Task: estimate the HSE result for a random alloy of HgxZn1−xSe (x = 0.257) in #216.
Answer: computed band gap with spin-orbit coupling 1.49 eV and computed gap bowing 0.98 eV

Task: estimate the HSE result for a random alloy of Ca0.9Sr0.1MoO4 in I41/a.
Answer: computed band gap with spin-orbit coupling 4.92 eV and computed gap bowing 0.07 eV

Task: estimate the HSE result for a random alloy of ZrxHf1−xO2 (x = 0.9) in #14.
Answer: computed band gap with spin-orbit coupling 5.23 eV, computed least direct gap 5.28 eV and computed gap bowing 0.31 eV

Q: What does HSE give for a random alloy of TixCe1−xO2 (x = 0.975) in #61?
A: The computed band gap with spin-orbit coupling is 3.79 eV.